According to DD-PBE0 on HSE06 geometries, In_{Ga}-Zn_{Ga} in wurtzite gallium nitride (charge 0, spin 1/2, about Cs symmetry, nucleus: Ga with 4 N at 1.91 to 1.95 Å, 3.8 Å from the atom with the most spin, mean of 2 alike) has a ⁶⁹Ga quadrupolar coupling constant CQ of -7.62 MHz and a Voronoi atomic spin population ρ of -0.002 electrons.